Computed values

Formula	Symmetry	System	Theory	Surface energy [J/m²]
TmCu4Ag	F-43m	(110) surface plane	r2SCAN	1.68
HoRuSi2	P21/m	(10-1) surface plane	r2SCAN	1.78
TmMn6Al6	Imm2	(121) surface plane	r2SCAN	1.75
Tm4PdTl	F-43m	(100) surface plane	r2SCAN	1.20
V6Mo	R-3	(6-4-21) surface plane	r2SCAN	2.88
wurtzite ZnO	-	(11-20) surface plane	r2SCAN	1.17
Ta7Fe6	R-3m	(11-20) surface	r2SCAN	2.89
V5C2	P-1	(101) surface	r2SCAN	3.11